Compound & System & Functional & Remark & Result \\
\hline
amorphous multicomponent oxide with In, Ga and Zn cations in a mole ratio of 1:3:2 & Ga atom (bonded to 4 O at 1.84 to 1.86 Å), quenched sample no. 2, free of defects & HSE06 on r²SCAN geometries & such values missed their lab check; a learned potential made the glass & ⁷¹Ga C_Q 14.0 MHz \\
4H-silicon carbide & pair made of nitrogen at an interstitial site and hydrogen at an interstitial site, 4H polytype, charge 0, on the C site with 4 Si at 1.88 to 1.90 Å, atom: Si with 1 N at 1.69 Å and 3 C at 1.84 to 1.90 Å, 1.7 Å from the defect & r²SCAN ΔSCF & such values missed their lab check; the frozen core may make Si's shifts 10 to 20% too large & ΔE$_{B}$(Si 2p) relative to the same site in the perfect lattice -0.01 eV; Si 2p BE shift referenced to the mean over Si sites in the pristine host 0.01 eV; Si 2p BE shift due to initial-state effects, relative to the same lattice site in the pristine bulk -0.10 eV; final-state contribution to the Si 2p core-level shift relative to the same site in the perfect crystal 0.09 eV \\